Calculated properties

crystal, space group, case, lab value, functional, remark, magnetic moment per atom [μ_B/atom]
MoCo3 intermetallic, P4/mmm, -, -, LDA, -, 0.80
FeGaZn, Pmmm, -, -, r2SCAN, -, 0.65
TiCoIrAg, P4222, -, -, r2SCAN+rVV10, doubtful, 0.25
sodium strontium iron nitride NaSr2Fe2N3, Cc, -, -, HSE06, -, 0.00
neodymium cuprate, I4/mmm, -, -, HSE06, doubtful, 0.71
V2MnSn5Si, C2, -, -, SCAN, -, 0.65
CuMn2O4, Fd-3m, spins up-up-down-down, -, SOGGA11, -, 0.00
Sr2MnReO6, Fm-3m, at 16 GPa, "Sr2MnReO6 (double perovskite, P21/c) at ambient pressure: saturation moment per atom = 0.28 μB (4.2 K, at 5 T)", LAK, -, 0.25
hafnium titanium vanadium oxide HfTi2VO8, C222, -, -, HSE06, -, 0.08
ScPtCoCu, Pmmm, -, -, rMS-RPBEl, -, 0.25
VNi7, Fm-3m, "+3% biaxial strain in the (001) plane, other dimensions held", -, LDA, -, 0.13
iron iridium palladium silicide Fe4IrPdSi2, P-4m2, -, -, r2SCAN, -, 1.34
manganese carbide Mn2C, I4/mcm, -, -, LDA, -, 0.00
vanadium disulfide, Pa-3, magnetic configuration: parallel, -, TASK, -, 1.00
MoO2, Pa-3, -, -, r2SCAN-L, -, 0.67
PdFeCl4, I-4, spins parallel, -, PBEsol, -, 0.67
Mn3Al2Sn, Cmmm, -, -, HSEsol, -, 1.63
V5Ru4Pt intermetallic, P4/mmm, -, -, BEEF-vdW, -, 0.45
MgMn4SeTe4, R3m, -, -, HLE17, -, 2.00
titanium(III) chloride, -, "isolated sheet, uniaxial strain of +4% parallel to the shortest primitive vector, no Poisson relaxation", -, r2SCAN, -, 0.25
LaMnAl6 intermetallic, P4/mmm, AFM stacking of FM (001) layers, -, PBEsol+SOC, -, 0.00
CaMgMn4O10, Amm2, -, -, r2SCAN, not the ground state, 0.75
europium hydride chloride, P4/nmm, uniaxial strain ∥ [110]: -0.5%, -, PBEsol, -, 2.33
cobalt silicide Co3Si, Cmcm, -, -, HSE06, doubtful: it relaxed to a cell whose proportions differ from the given one's by over 8%, 1.23
Mo6MnFeAl4C4, Cm, "under uniaxial strain of +2.4% in the [010] direction, other dimensions fixed", -, HSE06, -, 0.21
Co15AgSn4, P4/mmm, -, -, HISS, -, 1.44
Rb3OsO4, I4/mmm, -, -, PBEsol+SOC, -, 0.12
CoCu5Al4 intermetallic, P3m1, -, -, PBEsol, -, 0.18
Ni3Sn-type Mn3Sn, -, -, -, PBEsol, -, 1.24
Ba3Sc2Cr2As2O5, I4/mmm, -3% equibiaxial strain in (100), -, r2SCAN, -, 0.00
U2NiZnSn2 intermetallic, P-6m2, "biaxially strained by +3% in the (0001) plane, cell otherwise fixed", -, vdW-DF-cx, -, 0.87
Mo4Rh8Co3Ni intermetallic, Cm, "biaxially strained by +2% in the (010) plane, cell otherwise fixed", -, PBEsol, -, 0.14